Calculated properties

According to r2SCAN+U, Li2MnF5 in C2/c has an elastic stiffness constant C44 of 32.1 GPa, an elastic stiffness constant C55 of 30.6 GPa, an elastic stiffness constant C66 of 23.9 GPa, an elastic stiffness constant C15 of 9.0 GPa, an elastic stiffness constant C25 of 3.2 GPa and an elastic stiffness constant C35 of -12.3 GPa.
At the r2SCAN meta-GGA level, Sc3SiN in Cmcm shows an elastic stiffness constant C11 of 196 GPa, an elastic stiffness constant C12 of 65.9 GPa, an elastic stiffness constant C13 of 67.1 GPa, an elastic stiffness constant C22 of 181 GPa, an elastic stiffness constant C23 of 75.4 GPa and an elastic stiffness constant C33 of 247 GPa.
According to r2SCAN meta-GGA, Ti6RhTe2 in P-62m has an elastic stiffness constant C11 of 212 GPa, an elastic stiffness constant C12 of 108 GPa, an elastic stiffness constant C13 of 89.0 GPa, an elastic stiffness constant C33 of 192 GPa and an elastic stiffness constant C44 of 70.1 GPa.
According to r2SCAN+rVV10, La4Bi2N2S in C2/m has an elastic stiffness constant C11 of 66.2 GPa, an elastic stiffness constant C12 of 39.1 GPa, an elastic stiffness constant C13 of 11.0 GPa, an elastic stiffness constant C22 of 81.2 GPa, an elastic stiffness constant C23 of 51.5 GPa and an elastic stiffness constant C33 of 84.3 GPa.
At the r2SCAN meta-GGA level, Fe4Ni3Si in Immm shows an elastic stiffness constant C44 of 97.3 GPa, an elastic stiffness constant C55 of 112 GPa and an elastic stiffness constant C66 of 90.0 GPa.
At the r2SCAN meta-GGA level, Mg2NiAg in P4/mmm shows an elastic stiffness constant C11 of 124 GPa, an elastic stiffness constant C12 of 49.8 GPa, an elastic stiffness constant C13 of 71.9 GPa, an elastic stiffness constant C33 of 90.8 GPa, an elastic stiffness constant C44 of 64.6 GPa and an elastic stiffness constant C66 of 49.1 GPa.
At the r2SCAN+rVV10 level, SbNSe in P21/c shows an elastic stiffness constant C46 of -1.9 GPa.
At the r2SCAN+rVV10 level, C24H34CoN2O10 in P-1 shows an elastic stiffness constant C45 of 6.3 GPa, an elastic stiffness constant C46 of 7.5 GPa and an elastic stiffness constant C56 of 4.5 GPa.
According to r2SCAN meta-GGA, Cu3CrTe2S2 in Cmm2 has an elastic stiffness constant C44 of 17.0 GPa, an elastic stiffness constant C55 of 16.7 GPa and an elastic stiffness constant C66 of 21.1 GPa.
At the r2SCAN meta-GGA level, La2CuAlS5 in Cmc21 shows an elastic stiffness constant C11 of 158 GPa, an elastic stiffness constant C12 of 50.7 GPa, an elastic stiffness constant C13 of 59.7 GPa, an elastic stiffness constant C22 of 87.3 GPa, an elastic stiffness constant C23 of 45.8 GPa and an elastic stiffness constant C33 of 119 GPa.
According to r2SCAN+rVV10, Ba3GeAs4 in Pnma has an elastic stiffness constant C44 of 20.9 GPa, an elastic stiffness constant C55 of 17.2 GPa and an elastic stiffness constant C66 of 29.4 GPa.
According to r2SCAN meta-GGA, MgPd4PtSb in P4/mmm has an elastic stiffness constant C11 of 196 GPa, an elastic stiffness constant C12 of 115 GPa, an elastic stiffness constant C13 of 131 GPa, an elastic stiffness constant C33 of 197 GPa, an elastic stiffness constant C44 of 78.5 GPa and an elastic stiffness constant C66 of 67.4 GPa.